Simulation summary

amorphous In-Ga-Zn oxide (In:Ga:Zn = 1:3:6), Zn atom (neighbours O at 1.87, 1.96 and 1.98 Å; nearest metal Ga at 3.02 Å; 1.94 Å from the defect) with the most spin in its sphere at an O vacancy (charge +1; the missing O was bonded to 1 In, 2 Ga and 1 Zn; nearest metals Ga at 1.7 Å, Zn at 1.9 Å, In at 2.5 Å, Ga at 2.7 Å and Ga at 3.0 Å) by DFT-r2SCAN (remark: not checked against measurements; a learned potential made the glass; it may ionize in a larger cell; the isotropic part lacks core polarization; this form is never the stable one in HSE06) → Fermi contact term a_iso for ⁶⁷Zn 226 MHz, smallest-magnitude ⁶⁷Zn A-tensor principal component 219 MHz, ⁶⁷Zn hyperfine principal value (intermediate in magnitude) 220 MHz, largest-magnitude principal component of the zinc-67 hyperfine interaction 240 MHz